Computed values

1. isolated Ba⁰–Os⁰ atom pair, lowest-energy electronic solution found: scalar-relativistic r2SCAN highest occupied orbital eigenvalue εH at 1.5 Å -4.57 eV, highest occupied orbital eigenvalue εH at 1.6 Å -3.95 eV, highest occupied orbital eigenvalue εH at 1.8 Å -3.10 eV, highest occupied orbital eigenvalue εH at 2 Å -3.55 eV, highest occupied orbital eigenvalue εH at 2.2 Å -3.37 eV
2. an isolated pair of neutral Cu and Pt atoms, lowest electronic state found: scalar-relativistic r2SCAN highest occupied orbital eigenvalue εH at 1.4 Å -4.59 eV, highest occupied orbital eigenvalue εH at 1.5 Å -4.76 eV, highest occupied orbital eigenvalue εH at 1.6 Å -4.86 eV, highest occupied orbital eigenvalue εH at 1.8 Å -5.01 eV, highest occupied orbital eigenvalue εH at 2 Å -4.85 eV, highest occupied orbital eigenvalue εH at 2.2 Å -4.75 eV
3. isolated Cl⁰–Ga⁰ atom pair, lowest-energy electronic solution found: scalar-relativistic r2SCAN highest occupied orbital eigenvalue εH at 1.8 Å -5.97 eV, highest occupied orbital eigenvalue εH at 2 Å -6.47 eV
4. isolated F⁰–Ar⁰ atom pair, lowest-energy electronic solution found: scalar-relativistic r2SCAN highest occupied orbital eigenvalue εH at 1.4 Å -4.09 eV, highest occupied orbital eigenvalue εH at 1.5 Å -5.21 eV, highest occupied orbital eigenvalue εH at 1.6 Å -6.33 eV, highest occupied orbital eigenvalue εH at 1.8 Å -8.25 eV, highest occupied orbital eigenvalue εH at 2 Å -9.46 eV, highest occupied orbital eigenvalue εH at 2.2 Å -9.78 eV
5. isolated S⁰–Zr⁰ atom pair, lowest-energy electronic solution found: scalar-relativistic r2SCAN highest occupied orbital eigenvalue εH at 1.1 Å -3.47 eV, highest occupied orbital eigenvalue εH at 1.2 Å -3.29 eV, highest occupied orbital eigenvalue εH at 1.3 Å -3.46 eV, highest occupied orbital eigenvalue εH at 1.4 Å -3.47 eV, highest occupied orbital eigenvalue εH at 1.5 Å -3.38 eV, highest occupied orbital eigenvalue εH at 1.6 Å -3.37 eV
6. isolated Br⁰–I⁰ atom pair, lowest-energy electronic solution found: scalar-relativistic r2SCAN highest occupied orbital eigenvalue εH at 0.3 Å -4.14 eV, highest occupied orbital eigenvalue εH at 0.35 Å -2.63 eV, highest occupied orbital eigenvalue εH at 0.4 Å -2.98 eV, highest occupied orbital eigenvalue εH at 0.45 Å -2.72 eV, highest occupied orbital eigenvalue εH at 0.5 Å -3.25 eV, highest occupied orbital eigenvalue εH at 0.6 Å -4.27 eV
7. isolated He⁰–Xe⁰ atom pair, lowest-energy electronic solution found: scalar-relativistic r2SCAN highest occupied orbital eigenvalue εH at 0.35 Å -2.26 eV, highest occupied orbital eigenvalue εH at 0.4 Å -2.11 eV, highest occupied orbital eigenvalue εH at 0.45 Å -2.21 eV, highest occupied orbital eigenvalue εH at 0.5 Å -2.19 eV, highest occupied orbital eigenvalue εH at 0.6 Å -2.86 eV, highest occupied orbital eigenvalue εH at 0.7 Å -3.30 eV
8. isolated Ni⁰–Mo⁰ atom pair, lowest-energy electronic solution found: scalar-relativistic r2SCAN highest occupied orbital eigenvalue εH at 2 Å -4.01 eV, highest occupied orbital eigenvalue εH at 2.2 Å -3.79 eV
9. an isolated pair of neutral Cl and Te atoms, lowest electronic state found: scalar-relativistic r2SCAN highest occupied orbital eigenvalue εH at 1.2 Å -3.56 eV, highest occupied orbital eigenvalue εH at 1.3 Å -3.65 eV, highest occupied orbital eigenvalue εH at 1.4 Å -3.79 eV, highest occupied orbital eigenvalue εH at 1.5 Å -3.96 eV, highest occupied orbital eigenvalue εH at 1.6 Å -4.15 eV, highest occupied orbital eigenvalue εH at 1.8 Å -4.58 eV
10. isolated He⁰–Bi⁰ atom pair, lowest-energy electronic solution found: scalar-relativistic r2SCAN highest occupied orbital eigenvalue εH at 0.1 Å -6.38 eV, highest occupied orbital eigenvalue εH at 0.125 Å -6.31 eV, highest occupied orbital eigenvalue εH at 0.15 Å -6.26 eV, highest occupied orbital eigenvalue εH at 0.2 Å -6.23 eV, highest occupied orbital eigenvalue εH at 0.25 Å -6.17 eV, highest occupied orbital eigenvalue εH at 0.3 Å -6.05 eV
11. isolated K⁰–Cd⁰ atom pair, lowest-energy electronic solution found: scalar-relativistic r2SCAN highest occupied orbital eigenvalue εH at 0.25 Å -3.48 eV, highest occupied orbital eigenvalue εH at 0.3 Å -3.54 eV, highest occupied orbital eigenvalue εH at 0.35 Å -5.09 eV, highest occupied orbital eigenvalue εH at 0.4 Å -3.07 eV, highest occupied orbital eigenvalue εH at 0.45 Å -1.00 eV, highest occupied orbital eigenvalue εH at 0.5 Å -2.35 eV
12. an isolated pair of neutral V and Ba atoms, lowest electronic state found: scalar-relativistic r2SCAN highest occupied orbital eigenvalue εH at 1.3 Å -3.03 eV, highest occupied orbital eigenvalue εH at 1.4 Å -2.65 eV, highest occupied orbital eigenvalue εH at 1.5 Å -2.44 eV, highest occupied orbital eigenvalue εH at 1.6 Å -2.31 eV, highest occupied orbital eigenvalue εH at 1.8 Å -2.77 eV, highest occupied orbital eigenvalue εH at 2 Å -3.19 eV